Simulation summary

Compound; Space group; Case; Method; Density of electronic states g(E) within roughly 0.2 eV on either side of the Fermi level [states/eV per atom]
TaPd6Al; P4/mmm; +2% uniaxial strain along [001]; HSE12s; 0.124